Within CCSD(T)//ωB97X-D3(BJ), the gas-phase dissociative ionization e⁻ + CdBr → Cd⁺ + Br + 2 e⁻ (remark: not checked against measurements) is found to have a 0 K thermochemical threshold energy of 10.33 eV.
the reaction CF3C(O)CC(CF)O* → CF2C(O)CC(CF)O* + F* on Cu(111) was studied in harmonic transition-state theory on r²SCAN+rVV10//rev-vdW-DF2 (remark: the same calculation in rev-vdW-DF2 missed its lab check on barriers), where its 200 °C forward rate constant, log10(k/s⁻¹) equals 5.0, its 300 °C forward rate constant, log10(k/s⁻¹) equals 6.4, its 400 °C forward rate constant, log10(k/s⁻¹) equals 7.4 and its common logarithm of the rate constant of the back reaction in s⁻¹ per site, at 300 °C and unit coverages equals 9.5.
the gas-phase dissociative ionization e⁻ + AcOEt → OAc⁺ (rearranged) + C2H5 + 2 e⁻ (parent molecule: ethyl acetate) was studied in PBE0-D3(BJ)//ωB97X-D3(BJ), where its 0 K thermochemical threshold energy equals 11.43 eV.
Within LAK with a full core hole on r²SCAN geometries, an O atom (neighbours Zn at 1.99 Å (which has 5 O), In at 2.16 Å (5 O), In at 2.18 Å (6 O), In at 2.28 Å (5 O)) in amorphous In-Ga-Zn oxide (In:Ga:Zn = 5:1:3) (defect-free, quenched sample 3, 1 eV broadening, energy scale calibrated to ZnO's measured peak) (remark: such values missed their lab check; a learned potential made the glass) is found to have a X-ray absorption onset E$_{onset}$ at the O K edge (0.25 Mb criterion) of 531.41 eV, a centroid energy of the O K-edge absorption spectrum between 528 and 548 eV of 538.38 eV, a photon energy of the 1st of 3 absorption maxima at the oxygen K edge of 532.7 eV, an absorption peak position E$_{peak}$ at the O K edge (peak 2 of 3) of 534.9 eV and a hν at O K-edge XAS peak 3 of 3 of 538.5 eV.